Li2Ir (P6/mmm) by r2SCAN → density 8.66 g/cm³, energy above competing phases 45 meV/atom, cohesive energy 3.64 eV/atom, states at Fermi level 0.19 per eV per atom